Task: estimate the r2SCAN+rVV10 result for H2S adsorbed on bare Ru(0001) (coverage 0.99 per nm², intact) (remark: at best metastable, as a reacted form is lower in r2SCAN+rVV10).
Answer: shortest S_ads–Ru_surf bond distance 2.32 Å and largest change in S-H bond length on adsorption 0.022 Å